Computed values

Q: What does r2SCAN+rVV10 give for the reaction F(g) → F(surface) on initially bare Au(100), after adsorbing 17.8 F per nm² (1.34 nm² cell) (remark: this method missed its lab check; a rebuilt layer, which a real surface needn't reach)?
A: The integral reaction energy at this coverage, averaged from zero coverage is -2.71 eV.

Q: What does r2SCAN+rVV10 give for the reaction 1/2 O2(g) → O(surface) on clean Rh(111) surface after uptake of 5.4 O atoms/nm² (in-plane supercell area: 0.75 nm2) (remark: this method missed its lab check; r2SCAN+rVV10's magnetism here may be an artefact)?
A: The integral reaction energy at this coverage, averaged from zero coverage is -2.16 eV and the average ΔE of reaction over the coverage range from 4.0 per nm² to the present coverage is -1.82 eV.

Task: estimate the (RPA+rSE)@PBEsol//r2SCAN+rVV10 result for the reaction 1/2 H2(g) → H(surface) on 4H-SiC(000-1) with one H on each top C atom, after adsorbing 8.1 H per nm² (in-plane supercell area: 0.98 nm2) (remark: r2SCAN+rVV10 missed its lab check on metals; a rebuilt layer, which a real surface needn't reach; on the hexagonally stacked one of this polytype's two terraces).
Answer: integral reaction energy at this coverage, averaged from zero coverage 0.16 eV

Q: What does r2SCAN+rVV10 give for the reaction OH(surface) + 1/2 Br2(g) → Br(surface) + 1/2 O2(g) + 1/2 H2(g) on hydroxylated bixbyite Y2O3(111), with 3.1 bridging OH per nm², after replacing 2.1 OH per nm² by Br (in-plane supercell area: 1.94 nm2) (remark: not checked against measurements)?
A: The integral reaction energy at this coverage, averaged from zero coverage is 0.94 eV.

Q: What does HSE06//r2SCAN+rVV10 give for the reaction HCl(g) → HCl(surface, split or whole) on AlN(0001), with NH2 on three in four of the top Al atoms and NH3 on the rest, after adsorbing 8.0 HCl per nm² (1.00 nm² cell) (remark: not checked against measurements; the polar slab has an unscreened field)?
A: The integral reaction energy at this coverage, averaged from zero coverage is -1.24 eV and the average ΔE of reaction over the coverage range from 6.0 per nm² to the present coverage is -1.33 eV.

Q: What does RPBE//r2SCAN+rVV10 give for the reaction O(g) → O(surface) on Ge(100)-(2×1)-H with H–Ge–Ge–H dimers, after uptake of 6.3 O per nm² (in-plane supercell area: 1.28 nm2) (remark: r2SCAN+rVV10 missed its lab check on metals; a rebuilt layer, which a real surface needn't reach)?
A: The integral reaction energy at this coverage, averaged from zero coverage is -5.22 eV.

Task: estimate the RPBE//r2SCAN+rVV10 result for the reaction S(g) → S(surface) on clean W(110) surface after uptake of 14.2 S atoms/nm² (in-plane supercell area: 0.85 nm2) (remark: r2SCAN+rVV10 missed its lab check; a rebuilt layer, which a real surface needn't reach).
Answer: integral reaction energy at this coverage, averaged from zero coverage -4.39 eV

Q: What does HSE06//r2SCAN+rVV10 give for the reaction O(surface) + Cl2(g) → 2 Cl(surface) + 1/2 O2(g) on initially bare tetragonal SrTiO3(001), SrO-ended, after replacing 2.5 O per nm² by 2 Cl each (1.21 nm² cell) (remark: not checked against measurements; a rebuilt layer, which a real surface needn't reach)?
A: The integral reaction energy at this coverage, averaged from zero coverage is -2.41 eV.

Task: estimate the RPBE//r2SCAN+rVV10 result for the reaction NH2(surface) + HF(g) → F(surface) + NH3(g) on reconstructed (101) surface of α-cristobalite SiO2 with NH2, in which 4.9 NH2 per nm² have been replaced by F (in-plane supercell area: 1.63 nm2) (remark: not checked against measurements; a rebuilt layer, which a real surface needn't reach; the surface is metastable, as it has a lower form).
Answer: integral reaction energy at this coverage, averaged from zero coverage -0.83 eV and average ΔE of reaction over the coverage range from 3.7 per nm² to the present coverage -0.63 eV

Q: What does HSE06//r2SCAN+rVV10 give for the reaction HF(g) → HF(surface, split or whole) on 0.8 HF nm⁻² adsorbed on fluorinated anatase TiO2(001) bearing 4.7 terminal F nm⁻² (in-plane supercell area: 1.28 nm2) (remark: not checked against measurements; a rebuilt layer, which a real surface needn't reach)?
A: The integral reaction energy at this coverage, averaged from zero coverage is -0.69 eV.

Task: estimate the RPBE//r2SCAN+rVV10 result for the reaction H(g) → H(surface) on initially bare GaN(10-10), after adsorbing 4.1 H per nm² (0.99 nm² cell) (remark: not checked against measurements).
Answer: integral reaction energy at this coverage, averaged from zero coverage -3.12 eV

Task: estimate the HSE06//r2SCAN+rVV10 result for the reaction OH(surface) + HBr(g) → Br(surface) + H2O(g) on β-Si3N4(0001) with 6.0 OH and 6.0 NH per nm², after replacing 6.0 OH per nm² by Br (1.50 nm² cell) (remark: not checked against measurements; the starting surface has a lower form).
Answer: integral reaction energy at this coverage, averaged from zero coverage 0.37 eV and average ΔE of reaction over the coverage range from 4.0 per nm² to the present coverage 0.38 eV